DFT results

crystal; space group; system; functional; remark; defect formation energy [eV]
ZnSiAsSb; R3m; neutral As vacancy, 28-atom cell, from the pure elements; SevenNet-l3i5 (machine-learned potential); -; 1.87
BiSb3Se2Te4; P1; neutral Sb vacancy (site 2 of 3), 30-atom cell, from the pure elements; PBE+D3; doubtful: it includes the strain energy of another functional's geometry; 1.72
HfSn2GeO8; Pm; neutral Sn vacancy (site 1 of 2), 24-atom cell, from the pure elements; DFT (PBE); doubtful; 11.18
cubic ordered Ge₀.₁₂₅Si₀.₈₇₅; P4̄3m, cubic; neutral Li in an interstitial position, 32-atom supercell, Si-rich conditions; DFT (PBE); doubtful: it includes the strain energy of another functional's geometry; 0.37
tetragonal ZrO₂; P4₂/nmc, tetragonal; neutral O vacancy, 24-atom supercell, O-rich conditions; DFT (PBEsol); -; 6.01
monoclinic SnSi₅C₆; C2, monoclinic; neutral Si-on-C antisite (site 3 of 3), 36-atom supercell, referenced to the pure elements; PBEsol+D3; doubtful: it includes the strain energy of another functional's geometry; 2.97
alpha-CdP₂; -; neutral Cd vacancy, 24-atom supercell, P-rich conditions; DFT (PBEsol); -; 2.37
trigonal ordered CdS₀.₂₅Se₀.₇₅; P3m1, trigonal; neutral S self-interstitial, 32-atom supercell, referenced to the pure elements; r2SCAN+rVV10; doubtful: it includes the strain energy of another functional's geometry; 1.06